Simulation summary

Q: What does RPBE-D3//r2SCAN+rVV10 give for adsorbed SiH₂I₂ on Si(111):Cl with every surface Si site bearing one Cl (molecular adsorption, coverage 0.87 nm⁻²) (remark: not checked against measurements)?
A: The binding energy to the surface (negative if bound) is -0.31 eV.

Task: estimate the LAK on r2SCAN geometries result for the 6 Ga atoms in a-InGaZnO (In:Ga:Zn = 10:1:1) (quenched structure 5, no defects) (remark: such values missed their lab check; a learned potential made the glass).
Answer: ⁷¹Ga C_Q magnitude averaged over all sites 16.3 MHz and average absolute ⁷¹Ga NQCC (C_Q) across the 5 sites bonded to 4 O atoms 16.1 MHz

Q: What does r2SCAN on r2SCAN+rVV10 geometries give for a free-standing (110) slab of tetragonal (P42/nmc) HfO₂ with 6 cation layers (1 adsorbed NH₃ per face per 26 Å² surface unit cell, indices based on a 3.6 × 3.6 × 5.2 Å unit cell) (remark: not checked against measurements; it may have no barrier to the lower form; only metastable)?
A: The surface formation energy (mean of both faces, relative to the crystal and free NH3 at 0 K) is 1.26 J m⁻² and the energy with respect to the bulk monoclinic (P21/c) phase and isolated NH₃ at 0 K is 489.5 meV per cation.

Q: What does optB88-vdW//rev-vdW-DF2 give for the elementary step CCHCH₂CHCCHCHC* + O* → CCHCHCHCCHCHC* + OH* on Pt(111) (remark: not checked against measurements)?
A: The ΔE of reaction with adsorbates at infinite separation is 0.21 eV.

Q: What does DD-r2SCAN give for interstitial N in HfZrO4 (Pc) (net spin 1 μB at charge 0 and 0 μB at charge -1) (remark: one vibration describes it poorly; such values missed their lab check)?
A: The electron–phonon coupling strength (Huang–Rhys factor) in charge state 0, from the geometry of charge state -1 is 58, the effective phonon energy at charge 0, 0/-1 configuration coordinate is 28 meV, the electron–phonon coupling strength (Huang–Rhys factor) in charge state -1, from the geometry of charge state 0 is 39, the effective phonon energy at charge -1, 0/-1 configuration coordinate is 40 meV and the full width at half maximum of the emission band at 0 K for electron capture at charge 0 is 0.39 eV.

Q: What does transition-state theory with Eckart tunneling on ωB97M-V//ωB97X-D3(BJ) give for the gas-phase ligand exchange Ni(Me-amd)2 + AlH3 → NiH(Me-amd) + AlH2(Me-amd) (Me-amd: N,N'-dimethylacetamidinate) (remark: not checked against measurements; in ωB97M-V at 300 °C it's limited by collisions, so only an upper bound; needs a change of spin, so may be far slower; overstated, as the saddle lies below the reactants; the pair may be trapped as a complex)?
A: The log_10(reactive collisions/total collisions) at 100 °C for the triplet path in the high-P limit is 0.0, the log_10(reactive collisions/total collisions) at 200 °C for the triplet path in the high-P limit is 0.0, the log_10(reactive collisions/total collisions) at 300 °C for the triplet path in the high-P limit is 0.0 and the log_10(reactive collisions/total collisions) at 400 °C for the triplet path in the high-P limit is 0.0.

Task: estimate the transition-state theory on RPBE//r2SCAN+rVV10 result for the etch step (*Si)GeH3 + *Ge-H → *Si + *Ge + GeH4(g) (GeH4 leaving, with a neighbour's H; once the site has reacted with 2 H2) on Si₀.₅Ge₀.₅(100)-(2×1):H (one H per dimer atom) (Ge site, reactant r(Ge-H) = 1.53, 1.53, 1.54 Å and r(Ge-Si) = 2.40 Å, rupture of the 2.40 Å bond, A_cell = 1.22 nm²) (remark: r2SCAN+rVV10 missed its lab check on barriers; one random arrangement of the alloy).
Answer: log10 of the barrier-crossing rate constant in s⁻¹ at 25 °C -9.0, log10 of the barrier-crossing rate constant in s⁻¹ at 250 °C 0.8 and log10 of the barrier-crossing rate constant in s⁻¹ at 600 °C 6.0

Task: estimate the PBEsol on r2SCAN geometries result for an Co atom dissolved interstitially in amorphous SnO₂ (E_F at midgap) (remark: not checked against measurements; a learned potential made the glass).
Answer: thermodynamically stable charge state 3 e

Task: estimate the r2SCAN on HSE06 geometries result for Au at the Ga position (AuGa) in zinc-blende GaAs (F4̄3m, no. 216) (charge +1, spin 3/2, about C3v symmetry, nucleus: Ga with 4 As at 2.45 to 2.47 Å, 4.04 Å from the atom with the most spin, mean of 3 alike) (remark: the ground state is unsure).
Answer: ∫(ρ↑ − ρ↓) dV over the atom's Voronoi cell 0.018 electrons

Task: estimate the rev-vdW-DF2 result for solid Zr(C9H15N2Si)4 (C9H15N2Si has SMILES Cc1cc[n-]c(=N[Si](C)(C)C)c1) (molecular solid, P1̄, 4 f.u. per primitive cell).
Answer: density 1.261 g/cm3

Q: What does r2SCAN-D4/SMD//B3LYP-D4 with no outer waters give for the aqueous conversion of [VF5(H2O)]⁻ (octahedral, doublet) to [VF5]⁻ (trigonal bipyramidal, doublet) (balanced with H2O(l)) (remark: not checked against measurements)?
A: The standard Gibbs free energy change at 25 °C is 15.9 kJ/mol.

Task: estimate the DD-RSH-CAM result for Sc at the Mo position (ScMo) in 2H-MoS₂ (remark: less sure for a partly filled d or f shell; this method missed its lab check).
Answer: double acceptor level (-/2-) below E_c 0.50 eV